Calculated properties

Crystal	Symmetry	Case	Functional	Remark	Result
amorphous oxide with a metal composition of In:Ga:Zn = 2:1:3	-	O atom (bonded to 1 In and 2 Ga; 3.04 Å from the defect) at an O vacancy (charge 0; the missing O was bonded to 1 Ga and 3 Zn; nearest metals Ga at 1.6 Å, Zn at 1.7 Å, Zn at 1.9 Å, Zn at 2.4 Å and Zn at 3.4 Å)	r2SCAN	such values missed their lab check; a learned potential made the glass	¹⁷O NMR quadrupolar coupling parameter C_Q 3.91 MHz; quadrupole asymmetry parameter η 0.08
RhCl(CO)<sub>2</sub>* → Rh(CO)<sub>2</sub>* + Cl* on Si-terminated RhSi(011) (MnP type, b < a < c) with 20.2 Rh nm⁻² preadsorbed	-	1.58 nm² cell	optB88-vdW//rev-vdW-DF2	the same calculation in rev-vdW-DF2 missed its lab check on clean surfaces' barriers; the surface itself rearranges; an adsorbed state may be short-lived; it may split as it lands	forward activation barrier from the adsorbed reactant 0.11 eV
reaction RhCp(CO)2(g) + 11/12 O3(g) → Rh(s) + 3/4 CpH(g) + 5/4 CO2(g) + 2 CO(g) + 1/4 H2O(g)	-	-	ωB97M(2) with measured sublimation enthalpies	the same calculation in ωB97M-V missed its lab check	298 K reaction enthalpy -6.65 eV
bare β-Si3N4(0001)	-	surface N atom (bonded to 2 Si, and to Si of the adsorbate; 0.2 Å below the adsorbate-free surface's top heavy atom) beside reacted SiF4 (split into F3Si (on N and Si) and F (on Si)), coverage 0.67 per nm²	r2SCAN ΔSCF on r2SCAN+rVV10 geometries	its lab check passed, but had no case like this; the surface is metastable, as it has a lower form; other products may be lower	N 1s core ionization energy (relative to the vacuum level of the surface with no adsorbate, calibrated using one experimental peak) 404.18 eV; N 1s CLS relative to the substrate component 1.55 eV; N 1s BE shift from the substrate line (initial-state part only) 1.16 eV; final-state (screening) contribution to the N 1s binding energy shift from the substrate line 0.39 eV
bare Ru(0001)	-	band of the rock of CH3 bonded to N (the highest in wavenumber of 3 such; one mode per cell) at the reacting site before the step NMe2* → MeN=CH2* + H* (earlier: NMe2 is adsorbed alone), 1.0 nm² cell	PBEsol	such values missed their lab check in r2SCAN+rVV10	harmonic wavenumber 1159 cm⁻¹
α-cristobalite SiO<sub>2</sub>(101) with a single-silanol density of 4.9 nm⁻²	-	band of the symmetric C-H stretch of CH2 bonded to C and Zn (one mode per cell) at the reacting site after the step O-SiMe3* + ZnEt2 → O-ZnEt* + SiMe3Et (earlier: SiMe3(NMe2) binds at O-H and loses NMe2 as HNMe2), 1.6 nm² cell	PBEsol	not checked against measurements; the product may have lower forms; rough, from few k-points	integrated IR absorption intensity per cell, summed over both in-plane polarisations 17 km/mol
A-lanthanum oxide	-	vacancy–germanium complex (VO–GeLa), charge 0, spin 1/2, on the O site with 4 La at a mean 2.39 Å, about Cs symmetry, nucleus: O with 4 La at 2.32 to 2.57 Å, part of the defect, 3.39 Å from the atom with the most spin	r2SCAN on HSE06 geometries	this charge is never the stable one	¹⁷O quadrupolar coupling constant C<sub>Q</sub> -1.36 MHz; atomic spin population (Voronoi partitioning) 0.026 electrons
aluminum nitride	-	yttrium–hafnium complex (YAl–HfAl), charge 0, spin 1/2, about C1 symmetry, nucleus: N with 3 Al at 1.87 to 1.89 Å and 1 Hf at 2.10 Å, 2.1 Å from the atom with the most spin	DD-PBE0 on HSE06 geometries	-	¹⁴N Fermi contact hyperfine constant 11.3 MHz; ¹⁴N anisotropic hyperfine constant b (A∥ = a + 2b) 1.62 MHz; ¹⁴N quadrupole coupling constant e²qQ/h -0.93 MHz; atomic spin population (Voronoi partitioning) 0.035 electrons
Pd	Fm-3m	He migration by the interstitial mechanism	r2SCAN	not checked against measurements; run without spin, though r2SCAN would give the crystal moments	migration energy for three-dimensional diffusion excluding zero-point energy 0.09 eV; activation barrier for 3D migration including zero-point vibrational energy 0.05 eV
amorphous Al<sub>2</sub>O<sub>3</sub> capped with amorphous HfO<sub>2</sub>	-	O atom (bonded to 1 Al at 1.80 Å and 2 Hf at 2.08 to 2.24 Å; 2.4 Å from the defect's centre; 0.8 Å into the amorphous HfO2 from the interface) at interstitial H (charge -1; 0.2 Å into the amorphous HfO2 from the interface) in a stack	HSE06 ΔSCF	atoms' shifts narrowly missed their lab check; one small model of the interface; includes a wider rearrangement of the stack	ΔBE (O 1s, same atom, with defect minus without) -0.18 eV
amorphous In-Ga oxide (In:Ga = 1:2)	-	O atom (bonded to 1 In and 2 Ga; 3.94 Å from the defect) at an O vacancy holding one H (charge +1; as H on metal; the missing O was bonded to 3 Ga; nearest metals Ga at 1.9 Å, Ga at 1.9 Å, Ga at 2.6 Å, In at 3.2 Å and Ga at 3.3 Å)	r2SCAN	such values missed their lab check; a learned potential made the glass	¹⁷O NMR quadrupolar coupling parameter C_Q 5.61 MHz; quadrupole asymmetry parameter η 0.43
gas-phase abstraction MoH2(EtCp)2 + OH → MoH2(cyclo[C(CH2CH2)CHCHCHCH])(EtCp) + H2O	-	-	transition-state theory with Eckart tunneling on ωB97M-V//ωB97X-D3(BJ)	not checked against measurements	log₁₀ reaction probability per collision (100 °C, high-pressure limit) -4.1; log₁₀ reaction probability per collision (200 °C, high-pressure limit) -4.0; log₁₀ reaction probability per collision (300 °C, high-pressure limit) -3.9; log₁₀ reaction probability per collision (400 °C, high-pressure limit) -3.8
gas-phase dissociative electron attachment e⁻ + As(NEt2)2(OH) → As(NEt2)2 + OH⁻	-	-	ωB97M-V//ωB97X-D3(BJ)	not checked against measurements	thermodynamic energy threshold E<sub>thr</sub> at 0 K 1.93 eV
W(NtBu)2(NMe2)2 adsorbed on Ge(100)-(2×1), with one OH and one H on each dimer, and every OH on the same side of the row	-	coverage 0.39 per nm², intact	r2SCAN+rVV10	-	minimum H-bond length, surface O-H···N (H···acceptor distance) 1.85 Å; largest-magnitude change in W-N bond length on adsorption (signed) 0.038 Å; largest-magnitude change in C-N bond length on adsorption (signed) 0.013 Å
amorphous oxide with a metal composition of In:Ga:Zn = 5:1:3	-	random atom, defect-free	LAK ΔSCF on r2SCAN geometries	not checked against measurements; a learned potential made the glass	shift in In 3d core-electron binding energy (ΔCEBE) from the In average of the film without defects, maximum of 12 sites 0.41 eV; In 3d binding energy shift scatter (1σ, 12 sites) 0.22 eV; In 3d ⟨ΔE<sub>b</sub>⟩ over the 7 sites with bonds to 5 O (zero at the mean In binding energy of the film without defects) -0.03 eV; In 3d ⟨ΔE<sub>b</sub>⟩ over the 5 sites with bonds to 6 O (zero at the mean In binding energy of the film without defects) -0.09 eV; avg. ΔBE(O 1s) (48 sites, vs. mean O BE of the defect-free film) -0.04 eV; O 1s chemical shift with respect to the average O 1s binding energy in the defect-free film, lowest of 48 sites -0.89 eV
e⁻ + MoF<sub>5</sub>(hmds) → MoF<sub>5</sub>⁻ + hmds (gas-phase DEA)	-	hmds: bis(trimethylsilyl)amido	PBE0-D3(BJ)//ωB97X-D3(BJ)	not checked against measurements	thermodynamic energy threshold E<sub>thr</sub> at 0 K -0.80 eV
CCHCH<sub>2</sub>CHCCHCO* → CCHCH<sub>2</sub>CHCCHC* + O* on Pt(111)	-	-	RPBE//rev-vdW-DF2	not checked against measurements	Δ<sub>r</sub>E for separately adsorbed species 1.52 eV
surface Rh(C<sub>2</sub>H<sub>4</sub>)<sub>2</sub> splitting into Rh(C<sub>2</sub>H<sub>4</sub>) and C<sub>2</sub>H<sub>4</sub>, all adsorbed, on Al/Rh-terminated RhAl(110) precovered with 4.0 Al(CH<sub>3</sub>) per nm²	-	1.01 nm² cell	RPBE//rev-vdW-DF2	an adsorbed state may be short-lived	forward activation barrier from the adsorbed reactant 0.39 eV
one adsorbed gold atom at a step with a triangular microfacet (B type) on the (0001) surface of osmium	-	-	PBEsol	the same calculation in r2SCAN+rVV10 missed its lab check on barriers	activation energy for adatom hopping on the upper terrace 0.150 eV; diffusion barrier for hopping along the lower step edge 0.512 eV; interlayer hopping barrier E<sub>a</sub>, upper step edge → lower terrace 0.347 eV; step-edge (Ehrlich–Schwoebel) barrier for interlayer hopping, descent saddle minus terrace saddle 0.048 eV
bare TaC(100)	-	etch step CCl4(g) → CCl3 (on 2 Ta) + Cl (on 1 Ta), where the CCl3 is held only through its Cl, with no bond from its C to the surface (CCl4 breaking its C-Cl bond), 1.29 nm² cell	rev-vdW-DF2//r2SCAN+rVV10	not checked against measurements; a far lower form of the product probably exists	reaction energy ΔE<sub>r</sub> from the isolated reactants to the product -2.42 eV
extra Mo atom in amorphous SiOₓ with x = 1.75	-	charge +1, Fermi level at mid-gap, mean over cells' lowest sites	r2SCAN	not checked against measurements; the glass is a bond-switching model	incorporation energy with respect to bulk Mo 4.78 eV; incorporation energy relative to an isolated Mo atom -0.83 eV
Ga-Zn-O in the amorphous phase (Ga:Zn at. ratio 2:1)	-	O atom (bonded to 2 Ga and 1 Zn; 3.90 Å from the defect) at an O vacancy holding one H (charge -1; as H on metal; the missing O was bonded to 2 Ga and 2 Zn; nearest metals Ga at 1.8 Å, Zn at 2.1 Å, Zn at 2.1 Å, Ga at 2.4 Å and Ga at 3.3 Å)	HSE06 on r2SCAN geometries	such values missed their lab check; a learned potential made the glass; metals trap two of the electrons; includes a lasting rearrangement of the glass	¹⁷O NMR quadrupolar coupling parameter C_Q 5.13 MHz
surface reaction SiH<sub>2</sub>I<sub>2</sub>* → SiHI<sub>2</sub>* + H* over PtSi(011), Si-terminated, axes b < a < c, with a preadsorbed I density of 6.3 per nm²	-	1.58 nm² cell	r2SCAN+rVV10//rev-vdW-DF2	the same calculation in rev-vdW-DF2 missed its lab check on clean surfaces' barriers; it binds differently on the clean surface	TS energy shift, covered minus clean surface, gas-referenced 1.76 eV
O DB with two Hf back bonds near the amorphous HfO<sub>2</sub>/monolayer MoS<sub>2</sub> interface	-	1.4 Å into the amorphous HfO2 from interface 2	r2SCAN+rVV10	one site in one model; the same calculation in HSE06 missed its lab check	defect level (0/-1) above the valence band edge of monolayer MoS<sub>2</sub> 0.06 eV